DFT (PBEsol) run on Ca2GePd2 (Fdd2), (100) face, 7.4 Å thick layer finished: surface energy σ = 1.22 J/m2
MACE-MPA-0 (machine-learned potential) run on Cu2InO4Sc (P-3m1), (11-20) face, 8.3 Å thick layer finished: surface energy σ = 0.92 J/m2
LDA (VWN) run on HfN2Zr (P4/mmm), (110) face, 4.6 Å thick layer (remark: doubtful: it includes the strain energy of another functional's geometry) finished: surface energy σ = 1.92 J/m2
DFT (PBE) run on KBiS2 (R-3m), (11-20) surface, 10.4 Å film finished: surface energy σ = 0.42 J/m2
DFT (PBEsol) run on chromium orthoniobate (I-4m2), (100) face, 7.7 Å thick layer finished: surface energy σ = 0.81 J/m2
PBE+D3(BJ) run on magnesium germanium nitride (P3m1), (11-20) face, 4.9 Å thick layer (remark: doubtful: it includes the strain energy of another functional's geometry) finished: surface energy σ = 1.62 J/m2
MACE-MPA-0 (machine-learned potential) run on orthorhombic iron tetraboride, (010) face, 10.5 Å thick layer finished: surface energy σ = 3.07 J/m2
DFT (PBE) run on tetragonal hafnium dioxide, (100) face, 8.8 Å thick layer (remark: doubtful: it includes the strain energy of another functional's geometry) finished: surface energy σ = 1.61 J/m2
MACE-MPA-0 (machine-learned potential) run on trirutile magnesium ditantalate, (100) face, 4.7 Å thick layer finished: surface energy σ = 0.96 J/m2
SevenNet-0 (machine-learned potential) run on pyrite palladium diselenide, (001) face, 6.3 Å thick layer finished: surface energy σ = -0.02 J/m2
PET-OMAD-S (machine-learned potential) run on CGeSi2 (R3m), (11-20) face, 6.7 Å thick layer (remark: doubtful: the cells may differ in a second way, such as a distortion that only some of them made, so their differences needn't come from the stated change) finished: surface energy σ = 0.73 J/m2
PET-MAD-S 1.6 (machine-learned potential) run on Al2PAs (P3m1), (11-20) surface, 11.9 Å film finished: surface energy σ = 0.81 J/m2
PET-OMAD-S (machine-learned potential) run on CdO4Zn3 (P3m1), (11-20) face, 6.7 Å thick layer finished: surface energy σ = 0.85 J/m2
DFT (PBE) run on GaInN2 (P3m1), (11-20) face, 5.1 Å thick layer finished: surface energy σ = 1.31 J/m2
DFT (PBE) run on YScPb (I4/mmm), (100) surface, 4.5 Å film finished: surface energy σ = 1.07 J/m2
SevenNet-l3i5+D3(BJ) (machine-learned potential) run on cadmium metasilicate (C2/m), (100) face, 20.2 Å thick layer finished: surface energy σ = 0.35 J/m2
SevenNet-l3i5 (machine-learned potential) run on Ru2CoCu (Pmmm), (110) surface, 6.3 Å film finished: surface energy σ = 1.92 J/m2
PET-OMat-S (machine-learned potential) run on CrHfN3Zr (I4mm), (110) face, 9.0 Å thick layer finished: surface energy σ = 1.01 J/m2
rev-vdW-DF2 run on niobium monoarsenide (I4_1md), (100) face, 3.5 Å thick layer (remark: doubtful: it includes the strain energy of another functional's geometry) finished: surface energy σ = 1.98 J/m2
DFT (PBE) run on titania-B, (100) face, 17.6 Å thick layer finished: surface energy σ = 0.74 J/m2 [expt.: TiO2 (rutile, P42/mnm): mean surface energy 2.2 J/m² (surface enthalpy)]
PBEsol+D3(BJ) run on AlGaO3 (R3c), (11-20) face, 9.8 Å thick layer (remark: doubtful: it includes the strain energy of another functional's geometry) finished: surface energy σ = 2.34 J/m2
DFT (PBEsol) run on AgNi (P-6m2), (11-20) face, 4.0 Å thick layer finished: surface energy σ = 1.53 J/m2
WC run on tetragonal perovskite strontium hafnium oxide, (100) face, 11.4 Å thick layer (remark: doubtful: it includes the strain energy of another functional's geometry) finished: surface energy σ = 1.30 J/m2
MACE-MPA-0 (machine-learned potential) run on Sb4SeTe5 (Cm), (010) face, 6.3 Å thick layer finished: surface energy σ = 0.27 J/m2